compound & theory & remark & dielectric film density [g cm⁻³] & ion-clamped dielectric constant of the insulator \\
\hline
4H-SiC–a-Al2Zn2O5 interface & r²SCAN & a learned potential made the glass & 3.774 & 2.977 \\